monoclinic HfZr₂TiTe₈ (P2/m) was studied in TM, where its calculated band gap equals 0.0 eV.
Within optB86b-vdW, monoclinic Fe₂CoMn₃ (P2/m) is found to have a calculated band gap of 0.0 eV.
Within PBEsol, orthorhombic NiCo₂CuSn₂ (Immm) is found to have a calculated band gap of 0.0 eV.
CH3Cl3Sn (Pnma) was studied in mTASK, where its calculated band gap equals 5.6 eV.
monoclinic Ga₆PAs₅ (C2) (+2% uniaxial strain along [100]) was studied in HSE06, where its calculated band gap equals 1.4 eV.
Within HSE06, orthorhombic GeSi₆C₇ (Imm2) is found to have a calculated band gap of 2.2 eV.
Within RS-DDH, monoclinic Sr₂LuBiO₆ (C2/m) is found to have a calculated band gap of 4.1 eV.
Mo2TiSe6 (P-31m) (on the lattice of Zr2TiSe6) was studied in LDA, where its calculated band gap equals 0.0 eV.
Within LAK, tetragonal Bi₂O₂Se (I4/mmm) (+1.5% uniaxial strain along [100]) is found to have a calculated band gap of 0.7 eV.
C10H12N2 (Cc) was studied in r²SCAN0, where its calculated band gap equals 4.8 eV.
SrMoO3 (Imma) (+1.6% biaxial strain in the (001) plane, other dimensions held) was studied in HSE03, where its calculated band gap equals 0.0 eV.
orthorhombic GeSi₄C (Imm2) was studied in AM05, where its calculated band gap equals 0.0 eV.
Within HSE06, Ba2TbSbO6 (Fm-3m) is found to have a calculated band gap of 4.4 eV.
Within HSE06+D3(BJ), orthorhombic AgC₄N₃ (Ima2) (-0.8% biaxial strain in the (010) plane) is found to have a calculated band gap of 4.6 eV.
orthorhombic Zn₂GaMg (Pmma) (+2% uniaxial strain along [001], other dimensions held) was studied in HSE12s+SOC, where its calculated band gap equals 0.0 eV.
C46H44N6O2 (P-1) was studied in HSE06+D3(BJ), where its calculated band gap equals 1.2 eV.
Within PBEsol, orthorhombic Rh₅Ag₃ (Pmm2) (on the lattice of Co5Ag3) is found to have a calculated band gap of 0.0 eV.
Within LDA, rhombohedral Zr₂IrRu₃ (R-3m) (+0.75% biaxial strain in the (0001) plane) is found to have a calculated band gap of 0.0 eV.
monoclinic Mg₄ZnCdO₆ (C2) was studied in HSE06, where its calculated band gap equals 3.7 eV.
Within HSE06, rhombohedral Pd₂NiIn₄ (R-3m) is found to have a calculated band gap of 0.0 eV.
rhombohedral CoTiCl₆ (R-3) was studied in PBEsol+DMFT (remark: doubtful: the run may have ended in a false, metastable or unconverged electronic or spin state), where its calculated band gap equals 2.0 eV.
SnC2O4 (C2/c) was studied in B1WC, where its calculated band gap equals 3.7 eV.
Within HSE06, monoclinic Mg₃CdZn₂S₆ (Cm) is found to have a calculated band gap of 3.5 eV.
K5AuO2Se (P4/mmm) was studied in evGW0@r²SCAN, where its calculated band gap equals 3.1 eV.